1. Na₂BrF (space group No. 123), Cl on the Br site (Cl_Br), 1 out of 8: HSE06@PBE calculated largest gap near E_F 5.900 eV, calculated HOMO-LUMO gap 5.900 eV